Calculated properties

- fluorinated anatase TiO2(101), with 10.3 F per nm², reaction Ti(Me2amd)2* + 2 F* → Ti vacancy + TiF2(Me2amd)2(g) (Me2amd = N,N'-dimethylacetamidinate) at a top Ti atom (originally bonded to 4 O and 2 F), 1.16 nm² cell: RPBE//r²SCAN+rVV10 (remark: not checked against measurements; a state may be metastable) E_des(etch product) -0.15 eV